First-principles data

At the PBEsol ΔSCF on r²SCAN+rVV10 geometries level, a surface Si atom (bonded to H and 3 Si; 0.2 Å below the adsorbate-free surface's top heavy atom) beside reacted SiH2(NHtBu)2 (split into C8H21N2Si (on Si) and H (on Si)) on pristine p(2×2)-reconstructed Si(100) with buckled dimers (θ = 0.42 nm⁻²) (remark: its lab check passed, but had no case like this; other products may be lower) shows a core-level Si 2p3/2 binding energy (from the vacuum level of the adsorbate-free surface, calibrated to one measured line) of 104.19 eV and a core-level Si 2p3/2 binding-energy shift (relative to the substrate's own line) of -0.15 eV.